Simulation summary

formula & space group & case & measured & theory & remark & result \\
\hline
TiSiO4 & P2 & - & - & r²SCAN+D3(BJ) & - & lowest q = 0 optical phonon frequency ν$_{opt}$ (minus sign if imaginary) 41.53 cm^-1 \\
AlIn$_5$N$_6$ & P3m1 & - & - & DFT-PBE & doubtful: it includes the strain energy of another functional's geometry & formation energy from the elements -0.07 eV/atom \\
fluorite-type nickel disilicide & - & shear strain of +0.75% between the [001] and [110] directions & - & DFT-PBE & - & lowest q = 0 optical phonon frequency ν$_{opt}$ (minus sign if imaginary) 294.2 cm^-1 \\
CdCu$_2$SiTe$_4$ & I-42m & - & - & DFT-PBE & - & mean atomic volume 28.8 A^3/atom \\
ordered Li$_3$SeCl$_{0.5}$I$_{0.5}$ & P4/mmm & - & - & PBE+D3(BJ) & doubtful & electron band mass 0.37 m0 \\
FNa2ScTe2 & #65 & - & - & SevenNet-0 (machine-learned potential) & - & mean atomic volume 26.2 A^3/atom \\
Sc$_2$InN$_3$ & C2/m & - & - & DFT (LDA) & - & theoretical bandgap energy 1.47 eV \\
Ag2Se & Pn-3m & - & Ag2Se (orthorhombic, P212121): band gap = 0.15 eV & WC & - & theoretical smallest direct gap 1.506 eV \\
BiPt$_4$Li$_2$AsO$_8$ & P4mm & - & - & DFT-PBE & - & volumetric mass density 9.501 g cm⁻³; average nearest-neighbour interatomic distance 2.008 Å; unit-cell parameter a 6.923 Å; cell parameter along the c axis 4.398 Å; mean distance d$_{avg}$ of the 4 nearest atoms from the Pt site 2.036 Å \\
PbGeO$_2$ & Cm & at p = 2 GPa & - & rev-vdW-DF2 & - & electron band mass 0.44 m0 \\
RuV$_2$MnO$_6$ & R3 & - & - & DFT-PBEsol & - & net magnetization 0.70 μB per atom \\
SnCuAg$_2$ & Pmm2 & uniaxially strained by +2% along [010], zero transverse strain & - & DFT-PBE & - & theoretical bandgap energy 0.00 eV \\